DFT results

crystal & symmetry & case & theory & substitution energy [eV] \\
\hline
GeSi3 & Cmcm & P substituting for Si (next to 1 Ge and 3 Si), 1 in 24 & PBEsol & 0.19 \\
InGa3SeS3 & No. 156 & iodine dopant on a selenium site, 1 out of 4 & r2SCAN+D4 & 1.71 \\